First-principles data

kaliochalcite (KH₃Cu₂S₂O₁₀)
functional: DSH
calculated ε(lowest unoccupied) − ε(highest occupied): 8.351 eV
largest on-site spin moment: 0.877 Bohr magnetons

D019 Ti3In in P63/mmc
functional: SOGGA
N(E) within ~0.4 eV of EF: 1.227 states/eV per atom

Ni₂BaSi(101̄0) surface in R3̄m, #166, t_film = 11.6 Å
functional: HISS
N(E) within ~0.2 eV of EF: 0.443 states/eV per atom

FeLa₂LiO₆ in R3̄, #148, Y incorporated on the La sublattice, substituted fraction x = 1/8
functional: r²SCAN
remark: not the ground state
cell spin magnetic moment: 12 Bohr magnetons
largest on-site spin moment: 2.459 Bohr magnetons